Simulation summary

formula & space group & system & functional & remark & result \\
\hline
non-crystalline In–Ga–Zn oxide with [In]:[Ga]:[Zn] = 4:2:3 & - & O atom (bonded to 1 In and 3 Zn; 3.07 Å from the defect) at an O vacancy holding one H (charge -1; as H on metal; the missing O was bonded to 3 In and 1 Zn; nearest metals In at 2.2 Å, In at 2.2 Å, Zn at 2.3 Å, In at 2.3 Å and Ga at 3.2 Å) & DFT-r2SCAN & such values missed their lab check; a learned potential made the glass; it may ionize in a larger cell; metals trap two of the electrons, and in HSE06 such forms are almost never as stable as charge +1; the sign means little, as η is near 1 & electric quadrupole coupling constant C_Q of the O-17 nucleus 3.10 MHz; electric field gradient asymmetry parameter 0.96 \\
transition state for the gas-phase silylation reaction Si(CH3)4 + SiH4 → CH3Si(CH3)2SiH3 + CH4 & - & on the singlet potential energy surface & ωB97X-D3(BJ) & - & r(H–C) for the bond being formed 1.29 Å; MBO of the forming H–C bond 0.46 \\
gas-phase reaction AsBr2 → AsBr + Br & - & - & PBE0-D3(BJ) & - & bond dissociation enthalpy (BDE) at 298 K 258.4 kJ mol⁻¹; entropy of reaction at 298 K and 1 bar 112 J/(mol K) \\
cubic CdTe & F-43m, #216 & phosphorus on a tellurium site at a coherent twin boundary (CTB) on (111), rotational twin, charge state -1 & DFT-r2SCAN & not checked against measurements & dopant segregation energy at the site closest to the fault plane, taken from the side of the polar fault with the lower dopant energy, negative values meaning segregation is favored 0.019 eV; dopant segregation energy at the most favorable site near the fault, taken from the side of the polar fault with the lower dopant energy, negative values meaning segregation is favored 0.008 eV \\
near-interfacial nitrogen vacancy in the Si2N2O/Si(001) system & - & 0.4 Å into the amorphous Si2N2O from interface 1, total charge +1, reaction: among the atoms of the N vacancy + H2, a step that breaks Si-Si and H-H and forms Si-H, Si-H and Si-H & HISS + transition-state theory with a kT/h prefactor & one path at one site in one model; a more direct path may be much lower; the H2 is bound to the site; not checked against measurements & decadic logarithm of the ZPVE-corrected rate constant of the reverse reaction in s⁻¹ at 125 °C -12.6; decadic logarithm of the ZPVE-corrected rate constant of the reverse reaction in s⁻¹ at 400 °C -2.0 \\
the asymmetric 52.2° grain boundary (3 -4 0)/(2 -11 10) (Σ75) in fcc Ir & - & - & DFT-r2SCAN & not checked against measurements & excess energy of the grain boundary per unit area 1.83 J m-2 \\
monoclinic HfO2 & P21/c, #14 & interstitial hydrogen adjacent to interstitial hydrogen, net magnetization 1 μB (q = -1), 0 μB (q = -2), metastable geometry for q = -2 & DFT-HSE06 & one charge is never the lowest (negative U); the pair isn't bound at some charges; the host also self-traps holes; such energies were too low in their lab check & vertical transition energy for radiative hole capture, initial charge state -2 1.30 eV \\
one Pd atom on free-standing nanoporous graphene with a H-terminated one-ring pore (6 C atoms removed, 6 rim atoms each bonded to one H) & - & - & rev-vdW-DF2 on r2SCAN+rVV10 geometries & the same calculation in r2SCAN+rVV10 missed its lab check & adsorption energy at the most stable site, relative to the isolated atom (positive = bound) 1.53 eV; saddle-point energy for permeation relative to the free atom -0.72 eV; relative energy of the deepest site (zero: adatom on pristine sheet) -0.23 eV; transition-state energy for passing through the sheet, relative to an adatom on the pristine sheet 0.58 eV \\
N + Cs system (two neutral atoms in free space) & - & lowest-energy electronic solution found, head-on encounter, energy as ECM & scalar-relativistic LDA & not checked against measurements & closest-approach distance at 1000 eV 0.4588 Å; closest-approach distance at 3000 eV 0.2948 Å \\
pseudomorphic Ru on Rh(110) & - & - & RPBE & the same calculation in r2SCAN+rVV10 missed its lab check on wetting & ΔEf (ML 1) per atom vs. unstrained bulk metal, negative for wetting 0.44 eV; energy cost per atom of growing monolayer 2 from strain-free bulk metal 0.04 eV; energy cost per atom of growing monolayer 3 from strain-free bulk metal 0.09 eV; Δγ for the first monolayer, bulk-metal reference 0.67 J m-2; average energy per atom to desorb the whole first monolayer as free atoms 5.54 eV; overlayer-to-subsurface energy difference per atom, E_sub − E_surf, for the first ML capped by one substrate layer -0.35 eV \\
coherently strained Ti on Ir(110) & - & - & r2SCAN+rVV10 & this method missed its lab check on wetting & ΔEf (ML 1) per atom vs. unstrained bulk metal, negative for wetting -2.08 eV; energy cost per atom of growing monolayer 2 from strain-free bulk metal 0.38 eV; energy cost per atom of growing monolayer 3 from strain-free bulk metal -0.04 eV; Δγ for the first monolayer, bulk-metal reference -3.20 J m-2; average energy per atom to desorb the whole first monolayer as free atoms 6.95 eV; overlayer-to-subsurface energy difference per atom, E_sub − E_surf, for the first ML capped by one substrate layer -0.23 eV \\
organosilicate glass (SiCOH) with two methyl groups to three Si (modelled as Si27C18O45H54) & - & reaction Si-O + HF → Si-F + H-O of one molecule with one Si-O bond, mean over 3 typical bonds & PBE0-D3(BJ) on r2SCAN+rVV10 geometries & the same calculation in r2SCAN+rVV10 missed its lab check on reaction energies; the glass is a bond-switching model & reaction energy relative to the gas-phase molecule and the pristine glass (negative = exothermic) -0.26 eV \\
reaction 3 MoO2Cl2(g) + SiCl4(g) + 11 H2(g) → Mo3Si(s) + 10 HCl(g) + 6 H2O(g) & - & - & r2SCAN+rVV10//rev-vdW-DF2 & this method missed its lab check, putting depositions too far uphill & electronic energy of reaction 2.73 eV; ΔG_rxn (200 °C, each gas at 1 bar) 2.61 eV; ΔG_rxn (300 °C, each gas at 1 bar) 2.35 eV; ΔG_rxn (400 °C, each gas at 1 bar) 2.12 eV \\
c-BN & - & boron vacancy adjacent to a carbon dopant on a nitrogen site, global-minimum configuration found for each charge state & DFT-HSE06 & not checked against measurements & (-1/-2) charge transition level above the VBM at -1.5% hydrostatic volume change 2.743 eV; (-1/-2) charge transition level above the VBM at +1.5% hydrostatic volume change 2.692 eV; thermodynamic transition level -1/-2 above the valence band edge for +2% biaxial strain on (001), in the most stable defect orientation 2.555 eV; Fermi level above EV at which the stable charge state changes between -1 and -2, for the lowest-energy defect orientation at -1% strain under uniaxial stress along [110] 2.660 eV; Fermi level above EV at which the stable charge state changes between -1 and -2, for the lowest-energy defect orientation at +1% strain under uniaxial stress along [110] 2.679 eV \\
H-capped Si(110) with H bonded 1:1 to the top-layer Si atoms & - & reacted F2 (split into 2 × F (on Si)), coverage 0.80 × 10¹⁴ cm⁻² & r2SCAN on r2SCAN+rVV10 geometries & other products may be lower & change in vacuum level on adsorption (after minus before) 0.38 eV \\
gas-phase ion-pair formation e⁻ + Mg(EtCp)2 → Mg(EtCp)⁺ + EtCp⁻ + e⁻ & - & - & r2SCAN-D4//ωB97X-D3(BJ) & not checked against measurements & 0 K thermochemical threshold energy 8.10 eV \\